First-principles data

Formula; Symmetry; Theory; Result
potassium lanthanum cerium sulfide (K₂LaCeS₄); P2/m; r²SCAN+rVV10; hole effective mass along the b axis 22 m₀
La₃NSe₃; Pnma; r²SCAN+rVV10; "m_h* along c 0.72 m₀; m_h* along a 1.8 m₀; hole effective mass along the b axis 2.0 m₀"